DFT results

According to WC, L12 triiron aluminide (Pm-3m) (spin polarisation off) has a theoretical band gap of 0.0 eV. In experiments on Fe3Al (Fm-3m), the band gap is 0 eV (metallic, no gap).
According to GLLB-SC, SnPtS4 (P2/m) has a theoretical band gap of 1.1 eV.
According to PBE+SOC, cadmium telluride (under biaxial strain of +1.2% in the (001) plane) has a theoretical band gap of 0.3 eV. In the lab, unstrained CdTe (F-43m) shows a band gap of 1.45 eV (bulk).
At the LDA level, YScSn (I4/mmm) shows a theoretical band gap of 0.0 eV.
According to HSE06, Sc2Ge2S5 (P-3m1) has a theoretical band gap of 1.4 eV.
At the r²SCAN level, Ge2Si (P3m1) shows a theoretical band gap of 0.7 eV.
According to r2SCAN+D3(BJ), InB2Sb2As (P3m1) (at 6 GPa) (remark: doubtful: the gap is so narrow that the bands may be crossed or inverted) has a theoretical band gap of 0.1 eV.
At the GGA-PBEsol level, InGa4As2Sb3 (R3m) (+3% (0001) biaxial strain, out-of-plane dimension fixed) shows a theoretical band gap of 0.0 eV.
At the GGA-PBEsol level, spinel CdY2Se4 (Fd-3m) (+0.75% shear strain between [110] and [001]) shows a theoretical band gap of 0.5 eV.
At the HSE06 level, Ta3VO10 (Cm) shows a theoretical band gap of 2.0 eV.
According to GGA-PBEsol, Hf4PtSi3 (Pm) (under biaxial strain of +3% in the (001) plane) has a theoretical band gap of 0.0 eV.
According to HSE06@PBE, MgZnW2O8 (P2) (+2.4% uniaxial strain along [001], other dimensions held) has a theoretical band gap of 4.9 eV.